Simulation summary

rhombohedral FeMgNiO6Ru in R3, No. 146 by HSE06 -> computed VBM–CBM gap 2.1 eV